Formula; Method; Remark; Allen-Feldman thermal conductivity at 300 K [W/(m K)]; Thermal diffusivity at 300 K [mm²/s]
a-Ga₈Ge₂₅Te₆₇; r2SCAN+rVV10; "a learned potential made the glass; this method failed its lab check; its conductivities tend to be low"; 0.135; 0.113
amorphous Ge21S65Te14; r2SCAN+rVV10; "a learned potential made the glass; this method failed its lab check; its conductivities tend to be low"; 0.159; 0.125
a-In₀.₈₁Ga₀.₁₉O₁.₅; r2SCAN+rVV10; "a learned potential made the glass; this method failed its lab check; its conductivities tend to be low"; 0.806; 0.320
a-HfYOxNy (Hf:Y = 79:21, O:N = 92:8); r2SCAN+rVV10; "a learned potential made the glass; this method failed its lab check; its conductivities tend to be low"; 0.852; 0.341
a-Zn₀.₆₅In₀.₂₅Sn₀.₁O₁.₂₂₅; r2SCAN+rVV10; "a learned potential made the glass; this method failed its lab check; its conductivities tend to be low"; 0.805; 0.301
a-La₀.₅Hf₀.₄Pb₀.₁O₁.₆₅; r2SCAN+rVV10; "a learned potential made the glass; this method failed its lab check; its conductivities tend to be low"; 0.704; 0.318
a-Pb₀.₂₉Zn₀.₁₇La₀.₁Te₀.₄₄O₁.₄₉; r2SCAN+rVV10; "a learned potential made the glass; this method failed its lab check; its conductivities tend to be low"; 0.410; 0.206
a-Ge₇Sb₃₁Se₆₂; r2SCAN+rVV10; "a learned potential made the glass; this method failed its lab check; its conductivities tend to be low"; 0.163; 0.124
a-HfMgOxNy (Hf:Mg = 84:16, O:N = 79:21); r2SCAN+rVV10; "a learned potential made the glass; this method failed its lab check; its conductivities tend to be low"; 0.805; 0.322
amorphous Sb20Ge14Se50S16; r2SCAN+rVV10; "a learned potential made the glass; this method failed its lab check; its conductivities tend to be low"; 0.151; 0.115
a-Si₀.₇₄C₀.₂₆ (2.414 g/cm3); r2SCAN+rVV10; "a learned potential made the glass; this method failed its lab check; its conductivities tend to be low"; 0.805; 0.446
a-LaAlOxNy (La:Al = 52:48, O:N = 82:18); r2SCAN+rVV10; "a learned potential made the glass; this method failed its lab check; its conductivities tend to be low"; 0.743; 0.356
amorphous Al75Ti25 oxide; r2SCAN+rVV10; "a learned potential made the glass; this method failed its lab check; its conductivities tend to be low"; 1.45; 0.561
a-Si₀.₈₇P₀.₁₃O₂.₀₆₅; r2SCAN+rVV10; "a learned potential made the glass; the cells have voids; this method failed its lab check; its conductivities tend to be low"; 0.858; 0.528
a-Ag₆Se₇Te₈₇; r2SCAN+rVV10; "a learned potential made the glass; this method failed its lab check; its conductivities tend to be low"; 0.154; 0.131
a-As₄₉S₂₂Sb₁₆Se₁₃; r2SCAN+rVV10; "a learned potential made the glass; this method failed its lab check; its conductivities tend to be low"; 0.154; 0.108